DFT (r2SCAN) predicts that the (211) surface plane of Nb2CuSi2 (space group P4/mbm, tetragonal) has a γ_surf of 1.8 J/m^2.

r2SCAN+rVV10 gives the (111) surface plane of S (space group Pnnm, orthorhombic) a γ_surf of 0.1 J/m^2.

r2SCAN+rVV10 predicts that the (11-23) surface plane of HoAu3Al7 (space group R-3c, rhombohedral) has a γ_surf of 1.5 J/m^2.

DFT (r2SCAN) predicts that the (121) surface plane of Ga2Se5 (space group I4/m, tetragonal) has a γ_surf of 0.2 J/m^2.

DFT (r2SCAN) gives the (0001) surface plane of LaGaTe2 (space group R-3m, rhombohedral) a γ_surf of 0.1 J/m^2.

DFT (r2SCAN) predicts that the (001) surface of Ba3RhO5 (space group Immm) has a γ_surf of 0.7 J/m^2.

r2SCAN+rVV10 gives the (11-20) surface of W5N6 (space group P63/mcm) a γ_surf of 3.2 J/m^2.

r2SCAN+rVV10 gives the (10-10) surface plane of Fe2Zn (space group P-3m1, trigonal) a γ_surf of 2.4 J/m^2.

DFT (r2SCAN) predicts that the (10-11) surface plane of BaAlGe (space group P-6m2, hexagonal) has a γ_surf of 0.6 J/m^2.

r2SCAN+rVV10 predicts that the (102) surface plane of Cd3ZnS4 (space group I-42m, tetragonal) has a γ_surf of 0.6 J/m^2.

r2SCAN+rVV10 predicts that the (11-20) surface of KAuTe (space group P63/mmc) has a γ_surf of 0.4 J/m^2.

DFT (r2SCAN) predicts that the (10-11) surface plane of Y3InN2 (space group P63/mmc, hexagonal) has a γ_surf of 1.2 J/m^2.

DFT (r2SCAN) gives the (010) surface plane of AgCd2AlS4 (space group Pmn21, orthorhombic) a γ_surf of 0.4 J/m^2.

DFT (r2SCAN) predicts that the (331) surface plane of Ti2MnBe (space group Fm-3m, cubic) (spin polarisation off) has a γ_surf of 2.6 J/m^2.

DFT (r2SCAN) predicts that the (01-11) surface plane of Sc4V2O9 (space group P-3c1, trigonal) (remark: may be polar) has a γ_surf of 1.6 J/m^2.

DFT (r2SCAN) gives the (0001) surface of ilmenite-type MgGeO3 (space group R-3) a γ_surf of 1.1 J/m^2.

DFT (r2SCAN) predicts that the (001) surface plane of MnPd12Bi3 (space group P4/mmm, tetragonal) has a γ_surf of 1.1 J/m^2.

DFT (r2SCAN) gives the (151) surface plane of La2Ni2Ag (space group Cmmm, orthorhombic) (spin polarisation off) a γ_surf of 0.9 J/m^2.

r2SCAN+rVV10 gives the (10-17) surface plane of BiAs3Te6 (space group R3m, rhombohedral) a γ_surf of 0.4 J/m^2.

DFT (r2SCAN) gives the (010) surface of SnNbO4 (space group Cm) a γ_surf of 0.6 J/m^2.

DFT (r2SCAN) predicts that the (111) surface plane of double perovskite Ba2YReO6 has a γ_surf of 1.4 J/m^2.

DFT (r2SCAN) predicts that the (131) surface plane of Tm2CdPb3 (space group Cmmm, orthorhombic) has a γ_surf of 0.7 J/m^2.

DFT (r2SCAN) gives the (101) surface plane of Sr2Bi4Ti5O18 (space group P1, triclinic) a γ_surf of 1.1 J/m^2.

DFT (r2SCAN) predicts that the (001) surface plane of orthorhombic CaSnO3 has a γ_surf of 1.4 J/m^2.